Simulation summary

According to r²SCAN+rVV10, RbKReBr$_{6}$ in P-31c, trigonal has a magnitude of the K quadrupole coupling constant of 1.22 MHz, a highest ν$_{NQR}$(K) of 0.611 MHz, an electric field gradient V$_{zz}$ at Re of -0.189 ×10²¹ V/m², a η$_{Q}$(Re) of 0.00, a magnitude of the Re quadrupole coupling constant of 8.88 MHz and a highest ν$_{NQR}$(Re) of 2.66 MHz. According to r²SCAN, MoRuP in P-62m has an ε$_{2}$ at 3 eV excluding the intraband (Drude) term of 22 and an ε$_{2}$ at 5 eV excluding the intraband (Drude) term of 13.